First-principles data

## Ni8GaAs2 [#12]
DFT (r2SCAN) results
As 4s PDOS per atom integrated over occupied states: 1.6
occupied As 4s band center relative to the Fermi level: -12.64 eV
As 4p PDOS per atom integrated over occupied states: 3.8
occupied As 4p band center relative to the Fermi level: -5.39 eV

## ScZr2TiBi2 [#107]
DFT (r2SCAN) results
Bi 6s PDOS per atom integrated over occupied states: 1.6
occupied Bi 6s band center relative to the Fermi level: -11.64 eV
Bi 6p PDOS per atom integrated over occupied states: 3.8
occupied Bi 6p band center relative to the Fermi level: -3.34 eV